First-principles data

LuAg2In [I4/mmm] by r2SCAN → formation energy per atom -0.36 eV atom⁻¹
orthorhombic ordered Mg0.25Hg0.75S0.5Te0.5 [Amm2] by r2SCAN → formation energy per atom -0.45 eV atom⁻¹
MoN2F4 [P-1], +1.6% uniaxial strain along [100] by LDA+SOC → net spin moment 0.28 μB per atom
rhombohedral calcium magnesium selenide (CaMgSe2) [R-3m], constrained to the CaMgS2 lattice by WC → calculated Eg (direct) 3.259 eV
tetragonal intermetallic Au4Al3 [I4/mmm] by optB88-vdW → volume 17.4 Å3/atom
Pt3S2 [R32] by HSE06 → N(E) within ~0.2 eV of EF 0.298 states/eV per atom, elastic stiffness coefficient c11 218.6 GPa, elastic stiffness coefficient c12 137.1 GPa, elastic stiffness coefficient c13 99.87 GPa, elastic stiffness coefficient c33 294.3 GPa, elastic stiffness coefficient c44 -6.65 GPa
trigonal lanthanum hafnium bismuth oxide (LaHfBiO6) [P312] by SCAN → volume 15.0 Å3/atom
trigonal tantalum tungsten molybdenum sulfide (TaWMo2S8) [P3m1] by r²SCAN+rVV10 (remark: doubtful: it includes the strain energy of another functional's geometry) → formation energy per atom -1.08 eV atom⁻¹